Simulation summary

Crystal  Symmetry  Theory  Result
triclinic P10Si7Sr  No. 1  r²SCAN  mass density 2.69 g/cm³; signed distance to the hull of all other phases (positive above) -5 meV per atom; E_coh 4.14 eV/atom
cubic FeW  No. 221  r²SCAN, from the optical spectrum  ωp,intra 4.54 eV
CaCdSn  P-62m  rev-vdW-DF2  ΔEf -0.55 eV/atom
trigonal Ir2Sc3  No. 164  r²SCAN  mass density 8.85 g/cm³; signed distance to the hull of all other phases (positive above) 31 meV per atom; E_coh 6.20 eV/atom; density of states at the Fermi level 0.68 per eV per atom
ScTeBr  Pmmn  HSE06  calculated band gap 1.36 eV
tetragonal ordered Mg0.8Cd0.2Te  No. 82  r²SCAN with independent particles and G0W0's gap, at 589 nm  birefringence at 589 nm (if below the direct band gap) 0.000; n at 589 nm (for ħω < direct Eg) 2.35
trigonal Cu2Ga3  No. 164  r²SCAN  magnetization M 0.00 μB per atom
half-Heusler NiSbTi  -  r²SCAN+rVV10  compression modulus 138 GPa